Calculated properties

Calculations on Ru substituting for Cu at the (112)[1-10] symmetric tilt grain boundary in θ-CuAl2 (one solute atom per 0.83 nm²) with r2SCAN meta-GGA (remark: not checked against measurements) yield a segregation energy from a substitutional site in bulk CuAl2 (negative if bound) (most stable site) of -0.90 eV.
With r²SCAN+rVV10, we obtain for the ligand transfer F* + B(OCH3)3 → OCH3* + BF(OCH3)2, which hands OCH3 to a top La atom (originally bonded to 9 F) on (0001) surface of LaF3 (1.33 nm² slab cell) (remark: other bonds change too) a zero-point correction to the reaction energy (from the separated reactants to the separated products) of -0.03 eV.
Calculations on the band of the symmetric Si-O stretch of O bonded to C and Si (mixed with the symmetric Si-O stretch of O bonded to two Si; one mode per cell) at the reacting site after the step O-H* + SiPh(OMe)3 → O-SiPh(OMe)2* + MeOH on a-SiO2 surface at a coverage of 4.1 OH/nm² (1.5 nm² per periodic cell) with rev-vdW-DF2 (remark: not checked against measurements; one small patch, and a learned potential made the glass; the product may have lower forms) yield an infrared intensity (per cell, field normal to the surface) of 3.2 km/mol.
With r2SCAN meta-GGA, we obtain for an O atom (bonded to 3 Ga; 3.63 Å from the defect) at interstitial H (charge +1; as a hydroxyl; nearest metals Ga at 2.5 Å, Ga at 2.5 Å, Ga at 2.8 Å, Ga at 2.9 Å and Ga at 3.2 Å) in amorphous Ga2O3 (remark: such values missed their lab check; a learned potential made the glass; includes a lasting rearrangement of the glass) a quadrupole coupling C_Q of ¹⁷O of 4.61 MHz and a field-gradient asymmetry η of 0.55.
Calculations on Ru substituting for Ni at the (111) twin boundary in MnP-type NiSi (substituting on the most open Ni site, one solute atom per 1.14 nm²) with r2SCAN meta-GGA (remark: not checked against measurements) yield a segregation energy from a substitutional site in bulk NiSi (negative if bound) of -0.33 eV.
With r²SCAN on HSE06 geometries, we obtain for Y on Zr's site next to interstitial H in monoclinic ZrO2 (space group P21/c) (charge -1, spin 1/2, about C1 symmetry, nucleus: Zr with 7 O at 2.05 to 2.29 Å, 5.7 Å from the atom with the most spin) (remark: not checked against measurements; this charge is never the stable one) a quadrupole coupling eQVzz/h of ⁹¹Zr of -25.2 MHz.
With optB86b-vdW on r²SCAN geometries, we obtain for dissolved Ir in TiC (space group Fm-3m) (rich limits set by the pure elements or spontaneous vacancies, ignoring other compounds) (remark: the same calculation in r2SCAN missed its lab check) an equilibrium activation energy of diffusion by Ti vacancies, from its most stable site (Ti-rich) of 10.90 eV, an equilibrium activation energy of diffusion by C vacancies, from its most stable site (Ti-rich) of 4.32 eV, an equilibrium activation energy of diffusion by Ti vacancies, from its most stable site (C-rich) of 10.04 eV and an equilibrium activation energy of diffusion by C vacancies, from its most stable site (C-rich) of 6.90 eV.
Calculations on a wurtzite Al0.67Sc0.33N(0001) capacitor with short-circuited Mo(110) electrodes (8 cation planes thick, ordered alloy with zigzag chains of the rarer cation, bcc Mo strained to fit the film, single domain, with 1/3 O added for each outermost cation at its top interface) with LDA on r²SCAN+rVV10 geometries (remark: not checked against measurements; an interface reacted; such voltages were far off in lab checks, mostly with the wrong sign) yield a built-in voltage (top electron barrier minus bottom, at zero displacement field) of 0.11 V.
With r2SCAN meta-GGA, we obtain for Fe migration by the vacancy mechanism in zinc-blende GaAs (space group F-43m) (path: the lowest for long-range travel, on Ga's site, paired with a vacancy of Ga, charge -3) (remark: this method missed its lab check) a lowest principal value of the saddle's elastic dipole less the ground state's orientation average (positive if it expands the crystal) of -2.8 eV, a middle principal value of the saddle's elastic dipole less the ground state's orientation average (positive if it expands the crystal) of -2.4 eV and a highest principal value of the saddle's elastic dipole less the ground state's orientation average (positive if it expands the crystal) of 4.7 eV.
Calculations on a Ga atom (bonded to 4 O; 3.98 Å from the defect) at an O vacancy holding one H (charge -1; as H on metal; the missing O was bonded to 2 Ga and 2 Zn; nearest metals Zn at 1.8 Å, Zn at 2.2 Å, Ga at 2.7 Å, Ga at 3.1 Å and Ga at 3.4 Å) in amorphous In-Ga-Zn oxide (In:Ga:Zn = 1:3:6) with HSE06 on r²SCAN geometries (remark: such values missed their lab check; a learned potential made the glass; it may ionize in a larger cell; metals trap two of the electrons, and in HSE06 such forms are almost never as stable as charge +1) yield a quadrupole coupling C_Q of ⁷¹Ga of 17.8 MHz.
Calculations on the metal atom (of those within 4 Å) whose 1s level changes most at interstitial H (charge +1) in amorphous In-Zn-O with In:Zn = 1:2 with r²SCAN ΔSCF (remark: not checked against measurements; a learned potential made the glass; some sites include a lasting rearrangement of the glass) yield a scatter (1σ) of the core-level In 3d binding-energy shift (over 6 sites where that is In) of 0.18 eV.
Calculations on an O atom (bonded to 4 In at 2.18 to 2.26 Å) in amorphous InGaZnO_x (In/Ga/Zn molar ratio 3/1/1) (quenched structure 7, no defects) with r²SCAN with semicore states (remark: such values missed their lab check; a learned potential made the glass; the sign means little, as η is near 1) yield a quadrupole coupling C_Q of ¹⁷O of 2.03 MHz.
With ωB97M-V/SMD//B3LYP-D4, we obtain for the aqueous oxidation of the Si-B bond of Si(OH)3-BH3⁻ (a cluster model of boron-doped silicon) by HO2⁻ (extra explicit H2O: 3, etchant: 1 mol/L, path: alternative to lowest found, mechanism: multistep oxidation) (remark: this method missed its lab check; continuum solvation is poor at so high a charge) a Gibbs energy barrier at 25 °C (largest rise from the reactants or any minimum reached first) of 94.3 kJ/mol.
With r2SCAN meta-GGA, we obtain for interstitial boron in the Σ5 (310)[001] symmetrical tilt grain boundary of face-centred cubic Cu (0.20 nm² of GB area per B atom, stretched perpendicular to the GB plane at 0 K, in-plane lattice parameters fixed, bicrystal of 40 sites, 3.6 Å minimum width, GBs 12 Å apart, strain measured from the undoped bicrystal length, tension taken as positive) a normal stress (at 18% strain) of 18.8 GPa and a normal stress (at 18.75% strain) of 18.9 GPa.
Calculations on Bi adatom at a close-packed Rh(100) step with RPBE (remark: the same calculation in r2SCAN+rVV10 missed its lab check on metal adatoms) yield an adsorption energy at the step's foot, from the free atom (negative if bound) of -4.370 eV.
With r²SCAN-D4//ωB97X-D3(BJ), we obtain for the gas-phase dissociative electron attachment e⁻ + YCp2H → YCp2⁻ + H (remark: not checked against measurements) a thermochemical threshold energy at 0 K of 2.61 eV.
Calculations on the silicon–titanium complex (Si_{C}–Ti_{Si}) in 4H-SiC (4H polytype, charge +1, spin 1/2, on the quasi-cubic site of C and the quasi-cubic site of Si, about C3v symmetry, nucleus: Si with 3 Si at 2.19 to 2.20 Å and 1 Ti at 2.49 Å, part of the defect and with the most spin) with r²SCAN on HSE06 geometries (remark: the isotropic part lacks core polarization) yield an isotropic ²⁹Si hyperfine coupling a of -135 MHz and an axial ²⁹Si hyperfine coupling b (A∥ = a + 2b) of -50.4 MHz.
Calculations on interstitial nickel (Ni_{i}) in tetragonal rutile SnO2 (charge state +2, 2 unpaired electrons, free-carrier scattering neglected, defect concentration 1 × 10²⁰ cm⁻³, directionally averaged) with r²SCAN + T-matrix and Boltzmann transport (remark: this method missed its lab check on dopants that give free carriers; the defect's scattering is probably a little low; leaves out scattering by the defect's spin or reorientation) yield a reduction of the lattice thermal conductivity at 300 K of 30 % and an added thermal resistivity at 300 K of 9.2 m K/kW.
With vdW-DF2, we obtain for C2H4 adsorbed on bare Ni(111) (coverage 1.20 per nm², intact) (remark: the same calculation in r2SCAN+rVV10 missed its lab check) an adsorption energy (negative if bound) of -0.40 eV.
With RPBE on rescaled r²SCAN geometries, we obtain for the V_N–S complex in AlTiN2 (space group I4_1/amd, #141) (remark: not checked against measurements; the small cell strains the interstitial, raising its energy) a log10 of the vacancies per host atom needed to trap half of the S (100 °C) of -76.5, a log10 of the vacancies per host atom needed to trap half of the S (400 °C) of -42.3 and a log10 of the vacancies per host atom needed to trap half of the S (800 °C) of -26.5.
With rev-vdW-DF2, we obtain for Al(CH3CH(CH2)CH3)2(iPr-amd) adsorbed on Al-terminated NiAl(100) (iPr-amd: N,N'-diisopropylacetamidinate) (remark: this method missed its lab check) an adsorption energy (negative if bound) of -2.06 eV and a formation energy (against Al(s), CH4(g), NH3(g) and H2(g)) of 8.44 eV.
Calculations on the titanium–zinc complex (Ti_{Al}–Zn_{Al}) in 2H-AlN (charge +1, spin 1/2, about Cs symmetry, nucleus: N with 3 Al at 1.85 to 1.88 Å and 1 Zn at 1.95 Å, 3.29 Å from the atom with the most spin, mean of 2 alike) with r²SCAN on HSE06 geometries (remark: in a test radical the isotropic part was over 25% off the all-electron value) yield an isotropic ¹⁴N hyperfine coupling a of 4.41 MHz and an axial ¹⁴N hyperfine coupling b (A∥ = a + 2b) of 4.01 MHz.
Calculations on an O atom (bonded to 2 Si at 1.61 to 1.65 Å with an angle of 148°; 2.2 Å from the defect's centre; 1.1 Å into the amorphous SiO2 from the Si/SiO2 interface at the channel's upper face) at an O vacancy (charge 0; 0.1 Å into the amorphous SiO2 from the Si/SiO2 interface at the channel's upper face) in a stack of Si(001)/SiO2/HfO2 stack with r²SCAN ΔSCF on HSE06 geometries (remark: atoms' shifts narrowly missed their lab check; one small model of the interface) yield a core-level O 1s binding-energy shift (relative to the mean line inside the amorphous SiO2 on the channel's upper face without the defect) of -0.60 eV.
Calculations on an O atom (neighbours In at 2.10 Å (which has 5 O), In at 2.12 Å (4 O), Zn at 2.18 Å (4 O), In at 2.27 Å (5 O); 2.89 Å from the defect) at an O vacancy (charge 0; the missing O was bonded to 3 In and 1 Zn; nearest metals In at 1.2 Å, In at 2.2 Å, In at 2.4 Å, Zn at 2.6 Å and In at 3.6 Å) in amorphous In-Zn-O with In:Zn = 2:1 with r²SCAN ΔSCF (remark: not checked against measurements; a learned potential made the glass; it may ionize in a larger cell) yield a core-level O 1s binding-energy shift (relative to its element's mean in the defect-free film) of 0.35 eV.
Calculations on the reaction Si2H6* → 2 SiH3* on Si-terminated IrSi(011) (axes b < a < c) precovered with 7.6 Si per nm² (slab cell with a surface area of 1.57 nm²) with r²SCAN+rVV10//rev-vdW-DF2 (remark: not checked against measurements) yield a reaction energy (each species adsorbed separately) of -1.34 eV.
With r2SCAN meta-GGA, we obtain for an O atom (bonded to 1 In and 3 Ga; to 1 In and 2 Ga without the defect; 3.43 Å from the defect) at an O vacancy holding one H (charge -1; as H on metal; the missing O was bonded to 1 In, 1 Ga and 1 Zn; nearest metals Ga at 1.7 Å, Zn at 1.7 Å, In at 2.4 Å, Ga at 2.6 Å and In at 2.9 Å) in amorphous InGaZnO4 (remark: such values missed their lab check; a learned potential made the glass; it may ionize in a larger cell; metals trap two of the electrons, and in HSE06 such forms are almost never as stable as charge +1; the sign means little, as η is near 1) a quadrupole coupling C_Q of ¹⁷O of 2.81 MHz and a field-gradient asymmetry η of 0.96.
With RPBE ΔSCF on r²SCAN+rVV10 geometries, we obtain for a surface Ta atom (bonded to 5 N, and to Sn of the adsorbate; 0.6 Å below the adsorbate-free surface's top heavy atom) beside reacted SnCl4 (split into Cl2Sn (on Ta) and 2 × Cl (on Ta)) on clean, distorted cubic TaN(100) surface (θ = 0.65 nm⁻²) (remark: its lab check passed, but had no case like this; the thin slab distorts; the surface is metastable, as it has a lower form; the slab is probably too thin, so it may be 0.4 eV off; its calibration, in a metal, may not carry over; other products may be lower) a core-level Ta 4f7/2 binding energy (from the Fermi level, calibrated to one measured line) of 23.33 eV.
With HSE06 on r²SCAN+rVV10 geometries, we obtain for non-polar orthorhombic (Pbcn) HfO2 with Sc on 6.25% of the cation sites and W on 3.12% of the cation sites (stress-free, one quasi-random Hf29Sc2WO64 cell) (remark: not checked against measurements) a highest filled level relative to the polar Pca21 phase's (aligned at the anions) of -0.36 eV and a lowest empty level relative to the polar Pca21 phase's (aligned at the anions) of 0.19 eV.
Calculations on a surface O atom (bonded to 5 La; 3.3 Å below the adsorbate-free surface's top heavy atom) beside the adsorbed product of the step O-AlCl2* + H2O → O-AlCl(OH)* + HCl (earlier: AlCl3 monomer binds at O-H and loses Cl as HCl) on hydroxylated hexagonal La2O3(0001), with 10.0 OH per nm² (coverage 0.83 per nm²) with r²SCAN ΔSCF on r²SCAN+rVV10 geometries (remark: its lab check passed, but had no case like this; one of several forms of this termination; the surface is metastable, as it has a lower form; the substrate's O line converged slowly; the product may have lower forms; a little less sure, as it converged slowly) yield a core-level O 1s binding-energy shift (relative to the substrate's own line) of -0.46 eV and a final-state (screening) part of the O 1s shift (relative to the substrate's own line) of -0.16 eV.
With PBE0-D3(BJ) on r²SCAN+rVV10 geometries, we obtain for one Ne atom in a-Al3O3N (at the bottleneck of one simulation cell, centered 1.84 Å from the nearest atom of the unperturbed glass, shortest guest–host contact Ne···Al 2.04 Å) (remark: not checked against measurements; a learned potential made the glass; bonds of the glass change; what the saddle joins is unconfirmed; the barrier is only a lower bound for its path) a barrier to permeation (highest point of the easiest path through the glass, relative to the free gas) of 3.03 eV and a barrier to diffusion (highest point of the easiest path through the glass, relative to the lowest site) of 2.26 eV.
Calculations on the intermediate of the Al(OH)2(H2O)-NH2 + HBr reaction (AlN cluster model, Al–N cleavage, in water) (3 further explicit waters, etchant at 1 mol/L, its parts already together, a path on which the metal first binds the new group; at this point: with the bond whole and a new group other than water on the metal) with B3LYP-D4/C-PCM yield a Al-N distance (bond to the leaving group) of 1.966 Å, a Al-Br distance (new bond) of 2.668 Å and an angle between the new bond and the bond to the leaving group of 86 degrees.
With r2SCAN meta-GGA, we obtain for an O atom (bonded to 1 In and 3 Zn; 3.07 Å from the defect) at an O vacancy (charge +2; the missing O was bonded to 1 In and 2 Zn; nearest metals In at 2.1 Å, Zn at 2.3 Å, Zn at 2.4 Å, Zn at 3.1 Å and Zn at 3.1 Å) in amorphous In-Zn-O with In:Zn = 1:5 (remark: such values missed their lab check; a learned potential made the glass) a quadrupole coupling C_Q of ¹⁷O of 4.17 MHz and a field-gradient asymmetry η of 0.49.